First-principles data

single Ru atom adsorbed on the Co(0001) surface at 1/4 ML I coverage by r2SCAN+rVV10 (remark: this method missed its lab check on metal adatoms; the added element's arrangement is assumed) => adsorption energy relative to the free atom (negative = bound) -5.065 eV
a single N adatom on monolayer WS2 by r2SCAN+rVV10 (remark: not checked against measurements; the adatom is metastable, as it's lower once it enters or rearranges the surface) => adsorption energy relative to the free atom (negative = bound) -0.986 eV
Bi adatom on Ta(100) by DFT-PBEsol (remark: the same calculation in r2SCAN+rVV10 missed its lab check on metal adatoms) => adsorption energy relative to the free atom (negative = bound) -5.200 eV
Ga/TiN(100) (single adatom, bare surface) by r2SCAN+rVV10 (remark: this method missed its lab check on metal adatoms; the program warned about an electronic state) => adsorption energy relative to the free atom (negative = bound) -2.348 eV
individual Au adatom on Mo(110) at +1.5% (tensile) in-plane biaxial strain by RPBE (remark: the same calculation in r2SCAN+rVV10 missed its lab check on metal adatoms) => adsorption energy relative to the free atom (negative = bound) -3.169 eV
one Ir adatom on the Al(111) surface biaxially compressed by 3% by r2SCAN+rVV10 (remark: this method missed its lab check on metal adatoms) => adsorption energy relative to the free atom (negative = bound) -6.547 eV
Si adatom on Rh(110) by DFT-PBEsol (remark: not checked against measurements) => adsorption energy relative to the free atom (negative = bound) -7.071 eV
Ge adatom on Pt(100) by DFT-PBEsol (remark: not checked against measurements) => adsorption energy relative to the free atom (negative = bound) -6.690 eV
isolated Hf adatom on Cl-terminated Si(100)-(2×1) (one Cl per dimer atom) by HSE06+D3(BJ)//r2SCAN+rVV10 (remark: the same calculation in r2SCAN+rVV10 missed its lab check on metal adatoms; the adatom is metastable, as it's lower once it enters or rearranges the surface; it lies within the top layers, so is no ordinary adatom) => adsorption energy relative to the free atom (negative = bound) -3.731 eV
single Cu adatom on monolayer h-BN under 1.5% of biaxial tension by DFT-PBEsol (remark: the same calculation in r2SCAN+rVV10 missed its lab check on metal adatoms) => adsorption energy relative to the free atom (negative = bound) -0.517 eV
Ag adatom on W(211) by r2SCAN+rVV10 (remark: this method missed its lab check on metal adatoms; the program warned about an electronic state; the slab's magnetism may be an artefact) => adsorption energy relative to the free atom (negative = bound) -3.473 eV
a single Re adatom on monolayer 1T-HfS2 by rev-vdW-DF2 (remark: the same calculation in r2SCAN+rVV10 missed its lab check on metal adatoms) => adsorption energy relative to the free atom (negative = bound) -4.279 eV